First-principles data

Within DFT-PBEsol, a Mg atom occupying a Zn lattice site (site 1 of 2) in Cd4Zn2STe5 in P1 (1/6 substitution) is found to have an energy of substitution of -0.86 eV.
A B atom occupying a Se lattice site (3-fold site) in Chevrel-phase Mo3Se4 (1/16 substitution) was studied in DFT (LDA) (remark: doubtful: it includes the strain energy of another functional's geometry), where its energy of substitution equals 3.36 eV.
Pb substituting for In (site 2 of 2) in Ti12AgIn3 in P4/mmm (1 in 6) was studied in vdW-DF-C09 (remark: doubtful: it includes the strain energy of another functional's geometry), where its energy of substitution equals 0.33 eV.
A S atom occupying a Se lattice site (next to 1 Cu and 2 In) in CuIn4AlSe8 in P-42m (1/16 substitution) was studied in DFT-PBEsol, where its energy of substitution equals -0.13 eV.
A B atom occupying a Ge lattice site in germanium ditelluride in I-42d (1/16 substitution) was studied in DFT-r2SCAN (remark: doubtful: it includes the strain energy of another functional's geometry), where its energy of substitution equals 1.75 eV.
A B atom occupying a Zn lattice site (site 2 of 2) in BeZn4S5 in I-4m2 (1/20 substitution) was studied in MACE-MPA-0 (machine-learned potential), where its energy of substitution equals 2.01 eV.
A Si atom occupying a Ga lattice site in In3GaAl2N6 in R3 (1/4 substitution) was studied in DFT-r2SCAN, where its energy of substitution equals -0.02 eV.
Within SG4, a Ga atom occupying a Hg lattice site (site 3 of 4) in Hg4Zn3Se2Te5 in Cm (1/12 substitution) (remark: doubtful: it includes the strain energy of another functional's geometry) is found to have an energy of substitution of -0.12 eV.